First-principles data

Crystal  Space group  System  Functional  Remark  Result
RuNbO4  No. 65  lattice fixed to that of TaNbO4  GGA-PBE  -  density of states within about 0.2 eV of the Fermi level 0.621 states/eV per atom
YPt2InP  No. 129  at p = 5 GPa  LAK  -  density of states within about 0.2 eV of the Fermi level 0.538 states/eV per atom
InAl2Sb3  P3m1  -  r2SCAN+rVV10  doubtful  density of states within about 0.2 eV of the Fermi level 0.465 states/eV per atom
ordered Sn0.5Ge0.25Si0.25  No. 25  (001)-plane biaxial strain: +3%, cell clamped out of plane  DFT-LDA  doubtful  density of states within about 0.2 eV of the Fermi level 0.092 states/eV per atom
In2Se  No. 139  -  GGA-PBEsol  -  density of states within about 0.2 eV of the Fermi level 0.205 states/eV per atom; mean Fermi velocity 5.686 10⁵ m/s
AuBiH4  No. 65  -  revTPSS  -  density of states within about 0.2 eV of the Fermi level 0.234 states/eV per atom
NbN  Fm-3m  -  SCAN  -  density of states within about 0.2 eV of the Fermi level 0.462 states/eV per atom; mean Fermi velocity 8.764 10⁵ m/s
CdPb3TeSe3  Cm  on the lattice of Pb3GeTeSe3  optB88-vdW  -  density of states within about 0.2 eV of the Fermi level 0.036 states/eV per atom
TaZrS4  No. 10  lattice fixed to that of TaPtS4  r2SCAN+rVV10  -  density of states within about 0.2 eV of the Fermi level 0.355 states/eV per atom
HfMoN2  No. 58  -1% uniaxial deformation along [010]  GGA-PBE  -  density of states within about 0.2 eV of the Fermi level 0.445 states/eV per atom
Hf3ZrN4  I4/mmm  -  GGA-PBE  -  density of states within about 0.2 eV of the Fermi level 0.309 states/eV per atom
TiPdSi2  No. 123  lattice fixed to that of TiNiSi2  revPBE  -  density of states within about 0.2 eV of the Fermi level 0.458 states/eV per atom; mean Fermi velocity 4.467 10⁵ m/s
WTi3Si4  No. 25  at p = 2 GPa  r2SCAN meta-GGA  -  density of states within about 0.2 eV of the Fermi level 0.436 states/eV per atom
CoPdGe2  No. 4  (001) in-plane biaxial strain of -2%  GGA-PBE  -  density of states within about 0.2 eV of the Fermi level 0.509 states/eV per atom
LaSn2Pb  P4/mmm  -  LAK  -  density of states within about 0.2 eV of the Fermi level 0.568 states/eV per atom
WTe2  -  2D sheet, biaxial in-plane strain ε = -1.6%  GGA-PBE  -  density of states within about 0.2 eV of the Fermi level 0.183 states/eV per atom